Q: What does r2SCAN on r2SCAN+rVV10 geometries give for a surface Si atom (bonded to 3 Co and 2 Si, and to O of the adsorbate; 0.1 Å below the adsorbate-free surface's top heavy atom) beside intact adsorbed W(CO)6 on clean Si-Co-Si trilayer-terminated CoSi2(111) (coverage 0.91 per nm²) (remark: partly dissociated, with a bond stretched by over 18%; at best metastable, as a reacted form is lower)?
A: The ground-state Bader charge of Si is 1.10 e and the Bader charge of Si with the core hole (hole charge included) is 0.33 e.

Q: What does r2SCAN on r2SCAN+rVV10 geometries give for a Si atom (in H8NSi3; bonded to 3 H and N; Si-N 1.72 Å) of reacted trisilylamine (split into H8NSi3 (on Ge) and H (on Ge)) on adsorbate-free Ge(100) with buckled Ge-Ge dimers in a p(2×2) arrangement (coverage 0.78 per nm²) (remark: other products may be lower)?
A: The ground-state Bader charge of Si is 2.71 e, the Bader charge of Si with the core hole (hole charge included) is 1.96 e and the Bader electron gain ΔN of the adsorbate in response to core ionization (overestimates the transferred charge) is 0.37.